Within MS-B86bl, AlInSe2 (P4/mmm) (m/n superlattice, m = 1, n = 1) is found to have a theoretical E_g of 0.00 eV.

A 2D sheet of PbZnSeTe (bilayer, one layer rotated by 180°, Se directly above Te) was studied in HSE06+D3, where its theoretical E_g equals 1.55 eV.

Within MN12-SX, Nb2Ta2AlGa (P-6m2) (m/n superlattice, m = 1, n = 1) is found to have a theoretical E_g of 0.00 eV.

WCo4Pt (F-43m) was studied in PBEsol+DMFT, where its theoretical E_g equals 0.00 eV.